Simulation summary

According to r²SCAN, LuPtPb in F-43m has a formation energy of -0.9 eV/atom. According to r²SCAN, Co15Au5N4 in P-3m1 has a formation energy of 0.1 eV/atom. According to HSEsol, CaAg₇BeAl₇Te₁₆ in P2, No. 3 has a formation energy of -0.5 eV/atom. According to r²SCAN, HfTa2V2C4As in P63/mmc has a formation energy of -0.8 eV/atom.